Simulation summary

| Formula | Space group | Case | Method | Mean screening shift of the O 1s core level [eV] |
|---|---|---|---|---|
| silica sodalite (SiO2) | Im-3m | element: O | r²SCAN | 3.81 |